Formula; System; Method; Remark; Adsorption energy before reaction (negative if bound) [eV]; Reaction energy (from the separated reactants to the product) [eV]
mono-Cl-terminated Si(100)-(2×1) (one Cl bonded to each dimer atom); "etch step (*Si)2GeCl2 + HCl(g) → (*Si)GeCl3 + *SiH (HCl breaking the Ge-Si back bond; once the site has reacted with 1 Cl2; Ge in place of the reacting Si atom), surface unit cell of 1.18 nm²"; HSE06-D3(BJ)//r²SCAN+rVV10 with a CCSD(T) cluster correction; "not checked against measurements; includes the strain of a crowded layer"; -0.23; -0.66
α-cristobalite SiO₂ cut along the (101) plane and hydroxylated to 4.9 Q³ Si–OH groups per nm²; "etch step (*O)2TiF2 + HCl(g) → (*O)TiClF2 + *OH (HCl breaking the Ti-O back bond; once the site has reacted with 1 HF; Ti in place of the reacting Si atom; the site also has a dative bond to *OH), 1.63 nm² supercell"; rev-vdW-DF2//r²SCAN+rVV10; not checked against measurements; -0.31; -0.04